First-principles data

Compound & Space group & Case & Method & Remark & Result \\
\hline
SrZnSO₅ & C2/c & - & PET-OMat-S (machine-learned potential) & - & mean atomic volume 11.5 Å^3/atom \\
Ti₂PtIn & P4/mmm & - & HSE06 & doubtful: it includes the strain energy of another functional's geometry & formation enthalpy -0.55 eV atom⁻¹ \\
TaWSe₃S & Pm & +1.5% biaxial strain in the (001) plane & rVV10 & - & min. optical phonon freq. at Γ (imag. as negative) 64.22 cm^-1 \\
Hf₂ZrN & Cmmm & +2.4% uniaxial strain along [010] & r²SCAN & - & lattice parameter a 4.815 Å; lattice constant b 9.297 Å; length of lattice vector c 3.193 Å; crystal density 10.74 g/cm³; mean nearest-neighbour distance 2.237 Å; min. N–1NN distance 2.180 Å \\
Ba3Sc2Cu2O5Te2 & I4/mmm & - & BEEF-vdW & - & reciprocal of the direction-averaged inverse hole effective mass 0.650 m_0 \\
CdIn₂SnN₄ & I4̄2m & on the lattice of CdIn2GeN4 & r²SCAN & without LO-TO splitting & highest optical phonon frequency at Γ 704 cm^-1 \\
chalcopyrite copper aluminium diselenide & - & - & r²SCAN & - & formation enthalpy -0.75 eV atom⁻¹ \\
V₃Ru & Immm & - & GGA-PBEsol & - & bulk resistivity at room temperature 9.0 μΩ-cm \\